Calculated properties

* orthorhombic In4GaP4Sb (Imm2): r²SCAN formation energy -0.32 eV per atom
* BaZnAsF (P4/nmm), on the lattice of SrZnAsF: DD-RSH-CAM computed band gap 1.42 eV
* CaLaRu2Sn2 (P4mm), +1.5% biaxial strain in the (001) plane: MACE-MPA-0 (machine-learned potential) lowest optical phonon at the zone centre (negative if imaginary) 71.97 cm⁻¹
* hexagonal CsAgSe (P6_3/mmc): BEEF-vdW formation energy -0.73 eV per atom
* orthorhombic Zr3Zn (Pmmm): r²SCAN volume 20.6 Å³ per atom
* orthorhombic Rb2ZrClI2Br3 (Fmm2): B3PW91 (remark: doubtful: the cell and its end members may not have kept one structure) energy of mixing from Rb2ZrClBr5 and Rb2ZrClI5 in the I4mm structure 1.888 meV/atom
* monoclinic scandium sesquiselenide (Sc2Se3) (C2/c): r²SCAN computed smallest direct gap 1.139 eV; vs experiment: Sc2Se3 (Fddd): band gap 2.13 eV
* rhombohedral BaCrF6 (R-3): HSE06 largest spin moment on one atom 1.733 μB
* orthorhombic Na2InGaH4 (Amm2), +2.4% uniaxial strain along [001], other dimensions held: GW (G0W0 from r²SCAN) computed band gap 1.95 eV
* rhombohedral Hf2WGa3 (R-3m): PET-OMAD-S (machine-learned potential) formation energy -0.38 eV per atom
* monoclinic CoAgTe4 (P2/m), at 1.5 GPa: LDA volume 23.4 Å³ per atom
* scheelite-type lead molybdenum oxide: r²SCAN lattice constant a 5.455 Å, lattice constant c 12.07 Å, density 6.792 g/cm³, mean distance to the nearest neighbour 1.916 Å; vs experiment: a = 5.42, c = 12.1 Å (wulfenite), density 6.9 g/cm³ (tetragonal, single crystal, 293 K)
* rhombohedral AuBiS2 (R-3m): N12 lowest optical phonon at the zone centre (negative if imaginary) 38.81 cm⁻¹, mean electronic relative permittivity 8.788, long-wavelength refractive index (mean over directions) 2.964
* PdAu4Sn (C2/m), +1.5% biaxial strain in the (010) plane: SevenNet-l3i5 (machine-learned potential) volume 18.6 Å³ per atom
* Ba3Mg3AsN2H3 (R3): PBEsol (remark: doubtful) hole mass (harmonic mean over directions) 1.601 m_e
* hexagonal Laves phase zirconium dialuminide: PBEsol (remark: doubtful) resistivity from phonons at 300 K (in the basal plane) 41.48 μΩ cm, resistivity from phonons at 300 K (along c) 34.17 μΩ cm, electron-phonon coupling constant λ 0.163, electrons' mean free path at 300 K 10.49 nm